BaLa2SnTe2 (space group C2/c, No. 15) / r²SCAN / bulk modulus: 40 GPa
Li6LaAs3 (space group R-3m), (0001) surface / r²SCAN / surface energy: 0.6 J/m2
B2O2S (space group Cm) / r2SCAN+rVV10 / net magnetic moment: 0.0 μB/atom
Y3CuAs2O2 (space group Amm2) / r2SCAN+rVV10 / net magnetic moment: 0.0 μB/atom